DFT results

VCrIr3Co3 in P-6m2
functional: mBEEF
remark: doubtful
net magnetic moment μ: 0.27 μ_B/atom

full-Heusler CrCo2Al, +2% (001) biaxial strain
functional: HSE
remark: doubtful: the cell isn't fully relaxed
net magnetic moment μ: 1.64 μ_B/atom
experiment: unstrained CrCo2Al (Fm-3m): saturation moment per atom 0.388 μB

Mn2Ge in P63/mmc, [0001], [11-20] shear strain component = +3%
functional: HISS
net magnetic moment μ: 2.96 μ_B/atom

B19 TiAu in Pmma
functional: r2SCAN+SOC
net magnetic moment μ: 0.56 μ_B/atom

IrRuNi2Si2 in P4mm
functional: r²SCAN
net magnetic moment μ: 0.33 μ_B/atom

YRhCoP2 in I-4m2
functional: GGA-PBEsol
remark: not the ground state
net magnetic moment μ: 0.12 μ_B/atom

La2Cr2O3Te2 in I4/mmm
functional: HSE
remark: not the ground state
net magnetic moment μ: 0.89 μ_B/atom

CrIr3 in Pm-3m, +2% uniaxial strain parallel to [111]
functional: optB86b-vdW
net magnetic moment μ: 0.31 μ_B/atom